First-principles data

Q: What does HSE06 (partly with r2SCAN force constants) + T-matrix give for the point defect W_Si in 4H-SiC (polytype 4H, quasicubic silicon lattice site, charge-neutral with 2 unpaired electrons) (remark: not checked against measurements; leaves out scattering by the defect's spin or reorientation; from a small supercell, whose images affect the defect strongly)?
A: The lowest resonant phonon-scattering frequency, sharp or broad, from the scattering phase shifts is 2.6 THz.